First-principles data

| Compound | System | Theory | Remark | Result |
|---|---|---|---|---|
| Si<sub>3</sub>Ge (P-4m2) doped with bismuth to 3.8×10²⁰ cm⁻³ (3.12% of the germanium sites) | ordered alloy, periodic array of neutral dopants, at the undoped r2SCAN lattice, no spin-orbit coupling | TASK on r2SCAN geometries | the same calculation in HSE06 missed its lab check; the Fermi level is uncertain; the sampled k-points may miss some valleys | Fermi level above the valence band edge 0.984 eV |
| α-Ga<sub>2</sub>O<sub>3</sub> (R-3c) doped with Ge on 1.56% of the Ga sites (6.5×10²⁰ cm⁻³) | periodic array of neutral dopants, at the undoped r2SCAN lattice, no spin-orbit coupling | r2SCAN | the same calculation in HSE06 missed its lab check | Fermi level above the valence band edge 4.337 eV; optical effective mass of the electrons 0.375 m_e; unscreened plasma energy 1.54 eV |
| BP (F-43m) with Se on 1.56% of the P sites (6.7×10²⁰ cm⁻³) | periodic array of neutral dopants, at the undoped r2SCAN lattice, no spin-orbit coupling | HSE06 on r2SCAN geometries | this method missed its lab check | Fermi level above the valence band edge 2.120 eV; optical effective mass of the electrons 0.377 m_e; unscreened plasma energy 1.56 eV |
| F-43m InSb host with tellurium incorporated at 6.25% of the antimony lattice positions (9.0×10²⁰ cm⁻³) | periodic array of neutral dopants, at the undoped r2SCAN+rVV10 lattice, no spin-orbit coupling | HSE06 on r2SCAN geometries | this method missed its lab check; the sampled k-points may miss some valleys | Fermi level above the valence band edge 1.425 eV; rise of the absorption edge 1.208 eV; optical effective mass of the electrons 0.204 m_e; unscreened plasma energy 2.47 eV |
| InAlP2 (P-4m2) with Se on 1.56% of the P sites (3.4×10²⁰ cm⁻³) | ordered alloy, periodic array of neutral dopants, at the undoped r2SCAN lattice, no spin-orbit coupling | TASK on r2SCAN geometries | the same calculation in HSE06 missed its lab check; the sampled k-points may miss some valleys | Fermi level above the valence band edge 2.588 eV; optical effective mass of the electrons 0.502 m_e; unscreened plasma energy 0.967 eV |
| Zn2SnO4 (P4122) with H on 3.12% of the O sites (1.5×10²¹ cm⁻³) | periodic array of neutral dopants, site beside 3 Zn and 1 Sn, at the undoped r2SCAN lattice, site symmetry 1, no spin-orbit coupling | TASK on r2SCAN geometries | the same calculation in HSE06 missed its lab check; the Fermi level is uncertain | Fermi level above the valence band edge 4.082 eV; rise of the absorption edge 1.188 eV |
| W-substituted Zn<sub>2</sub>SnO<sub>4</sub> (P<sub>4122</sub>) (3.12% Zn-site substitution, [W] = 7.7×10²⁰ cm⁻³) | periodic array of neutral dopants, site beside 6 O, at the undoped r2SCAN lattice, site symmetry 2, no spin-orbit coupling | LAK on r2SCAN geometries | the same calculation in HSE06 missed its lab check | Fermi level above the valence band edge 3.211 eV; rise of the absorption edge 0.938 eV; optical effective mass of the electrons 0.407 m_e; unscreened plasma energy 1.62 eV |
| Cl-doped MgZnO<sub>2</sub> (Pmc2₁), 3.12% Cl_O, 1.3×10²¹ cm⁻³ | ordered alloy, periodic array of neutral dopants, site beside 2 Mg and 2 Zn, at the undoped r2SCAN lattice, site symmetry m, no spin-orbit coupling | HSE06 on r2SCAN geometries | this method missed its lab check; another form is close in energy, and other methods may prefer it | Fermi level above the valence band edge 4.887 eV; rise of the absorption edge 1.058 eV; optical effective mass of the electrons 0.480 m_e; unscreened plasma energy 1.95 eV |
| P-4m2 phase of GaAlAs<sub>2</sub> in which selenium substitutes for 6.25% of the arsenic atoms (1.4×10²¹ dopants per cm³) | ordered alloy, periodic array of neutral dopants, at the undoped r2SCAN lattice, no spin-orbit coupling | HSE06 on r2SCAN geometries | this method missed its lab check; the sampled k-points may miss some valleys | Fermi level above the valence band edge 2.321 eV; rise of the absorption edge 0.468 eV; optical effective mass of the electrons 0.364 m_e; unscreened plasma energy 2.28 eV |
| tungsten-doped anatase TiO<sub>2</sub> (I41/amd), 3.12% Ti-site substitution, 9.1×10²⁰ cm⁻³ | periodic array of neutral dopants, at the undoped r2SCAN lattice, no spin-orbit coupling | TASK on r2SCAN geometries | the same calculation in HSE06 missed its lab check; the Fermi level is uncertain | Fermi level above the valence band edge 3.522 eV |
| cubic BN (F-43m) with Sn on 6.25% of the B sites (5.3×10²¹ cm⁻³) | periodic array of neutral dopants, at the undoped r2SCAN lattice, no spin-orbit coupling | HSE06 on r2SCAN geometries | this method missed its lab check; the Fermi level is uncertain | Fermi level above the valence band edge 6.375 eV |
| ZnS in the cubic F-43m structure with 1.56% of the Zn atoms replaced by Al (4.0×10²⁰ cm⁻³) | periodic array of neutral dopants, at the undoped r2SCAN lattice, no spin-orbit coupling | r2SCAN | the same calculation in HSE06 missed its lab check | Fermi level above the valence band edge 3.419 eV; rise of the absorption edge 0.777 eV; optical effective mass of the electrons 0.361 m_e; unscreened plasma energy 1.23 eV |